First-principles data

At the r²SCAN level, the (201) surface of Ba2ZnGe2OS6 [P-421m] (ending in S over S, S and Ge) shows a specific surface energy of 0.49 J m⁻².